Computed values

| crystal | space group | case | method | remark | result |
|---|---|---|---|---|---|
| ordered NiAl₀.₅In₂.₅ | P2/m, #10 | - | PBE | - | density of states within about 0.4 eV of the Fermi level 0.450 states/eV per atom |
| MgZn₂S₃ | P3m1, #156 | (11-20) surface, 7.7 Å film | SevenNet-l3i5 (machine-learned potential) | - | surface energy 0.49 J/m2 |
| theta-aluminium oxide | C2/m, #12 | (001) surface, 5.5 Å film | LDA | - | ionization energy 6.87 eV |
| TiVO₄ | P-42₁m, #113 | (100) surface, 9.1 Å film | PBEsol | - | surface energy 0.70 J/m2 |
| ordered PtGe₀.₅Si₀.₅ | Pmn2₁, #31 | (100) surface, 3.6 Å film | PBE | - | density of states within about 0.2 eV of the Fermi level 0.503 states/eV per atom |
| Ni₃Pd₅Ag₂Cu₂In₄ | Cm, #8 | - | r²SCAN | - | formation energy -0.21 eV/atom |
| PbGe₃ | P-4m2, #115 | As(Pb) center, 1 in 8 | PBEsol | - | lattice constant a 4.206 Å; lattice constant c 6.024 Å; mean distance from the doped site to its 4 nearest neighbours 2.529 Å; change in volume per atom -1.178 % |
| TaNb₃AsP₃ | Pmm2, #25 | - | r²SCAN | - | lattice constant a 3.357 Å; lattice constant b 3.369 Å; lattice constant c 11.54 Å |
| Lu2CoRu5B4 | Cmmm | - | MACE-MPA-0 (machine-learned potential) | - | formation energy -0.49 eV/atom |
| CdS (cadmium(II) sulfide) | - | (11-20) film, about 8 Å thick, with Se for the outermost S | HSE03 | - | ionization energy 6.47 eV |
| WIrO₄ | P2₁/c, #14 | - | TPSS | doubtful: it includes the strain energy of another functional's geometry | formation energy -1.27 eV/atom |
| GePb₂ | I-4m2, #119 | (100) surface, 9.3 Å film | PBE | - | work function 3.83 eV |
| MgAs₂O₆ | P4₂/mnm, #136 | (100) surface, 6.7 Å film | MACE-MPA-0 (machine-learned potential) | - | surface energy 0.47 J/m2 |
| FePdNi | Imm2 | (010) surface, 8.8 Å film | PBEsol | - | calculated band gap 0.00 eV |
| Ga₂InP₂As | Imm2, #44 | (010) surface, 18.0 Å film | r²SCAN | - | ionization energy 5.24 eV |
| CaHfO₂Te | I4mm, #107 | (100) surface, 7.6 Å film | r²SCAN | - | electron affinity 1.73 eV |